Simulation summary

| formula | symmetry | system | functional | remark | result |
|---|---|---|---|---|---|
| BaRh3Cd2 | #191 | - | HSE12+SOC | - | electronic DOS in a window of about ±0.2 eV centered on the Fermi energy 0.446 states/eV per atom |
| MgMnZn2N | #123 | on the lattice of MgMnNi2N | PBEsol | - | electronic DOS in a window of about ±0.2 eV centered on the Fermi energy 0.498 states/eV per atom; spin polarization P close to the Fermi level -4.06 %; largest local magnetic moment (spin contribution) 1.582 μ_B; magnetocrystalline anisotropy per atom (positive favours an easy axis over an easy plane) -0.019 meV/atom; magnetocrystalline anisotropy energy density (positive for an easy axis) -0.285 MJ/m³; element-resolved orbital moment for the most magnetic element 0.022 μ_B |
| IrGe | #198 | - | r²SCAN | - | electronic DOS in a window of about ±0.2 eV centered on the Fermi energy 0.158 states/eV per atom |
| ZrTi2WC4 | #12 | - | PBEsol | - | electronic DOS in a window of about ±0.2 eV centered on the Fermi energy 0.305 states/eV per atom |
| Sn2GePb | #187 | +0.8% biaxial strain in the (10-10) plane | HSE06 | - | electronic DOS in a window of about ±0.2 eV centered on the Fermi energy 0.087 states/eV per atom |
| PdAu3In6 | P3m1 | - | PBEsol | - | electronic DOS in a window of about ±0.2 eV centered on the Fermi energy 0.371 states/eV per atom |
| HfTaV2O6 | #146 | on the lattice of TiTaV2O6 | WC | - | electronic DOS in a window of about ±0.2 eV centered on the Fermi energy 0.590 states/eV per atom; spin polarization P close to the Fermi level 34.07 %; largest local magnetic moment (spin contribution) 1.900 μ_B |
| Mo3Mg | #223 | - | r²SCAN | - | electronic DOS in a window of about ±0.2 eV centered on the Fermi energy 0.772 states/eV per atom; G_VRH 82.58 GPa; E_VRH 217.7 GPa; c11 366.0 GPa; c12 116.1 GPa; c44 62.21 GPa |
| ZrSeTe | #12 | -1.6% uniaxial strain along [010] | rev-vdW-DF2 | - | electronic DOS in a window of about ±0.2 eV centered on the Fermi energy 0.203 states/eV per atom; strain-induced change in total energy 1.734 meV/atom; applied uniaxial stress (σ > 0 for tension) -1.167 GPa |
| TaZrAl4 | #216 | on the lattice of HfZrAl4 | HSE06 | - | electronic DOS in a window of about ±0.2 eV centered on the Fermi energy 0.334 states/eV per atom |
| TiV3Sn2Ge2 | P3m1 | - | r²SCAN | doubtful | electronic DOS in a window of about ±0.2 eV centered on the Fermi energy 0.571 states/eV per atom; spin polarization P close to the Fermi level 7.48 %; largest local magnetic moment (spin contribution) 1.592 μ_B |
| rutile ruthenium(IV) oxide | - | - | LDA | - | electronic DOS in a window of about ±0.2 eV centered on the Fermi energy 0.572 states/eV per atom |
| CaRuFeP2 | #119 | - | SCAN | - | electronic DOS in a window of about ±0.2 eV centered on the Fermi energy 0.328 states/eV per atom |
| Ge2S2SeTe | #6 | +1.5% biaxial strain in the (100) plane | LDA | - | electronic DOS in a window of about ±0.2 eV centered on the Fermi energy 0.278 states/eV per atom |
| zirconium disilicide (ZrSi2) | #63 | - | LDA | - | electronic DOS in a window of about ±0.2 eV centered on the Fermi energy 0.223 states/eV per atom |
| Hf3Zr3GeSi2 | #189 | +1.5% biaxial strain in the (11-20) plane, other dimensions held | HSE06 | - | electronic DOS in a window of about ±0.2 eV centered on the Fermi energy 0.365 states/eV per atom; strain-induced change in total energy 8.599 meV/atom; half-trace of the in-plane stress tensor (compression negative) 4.478 GPa |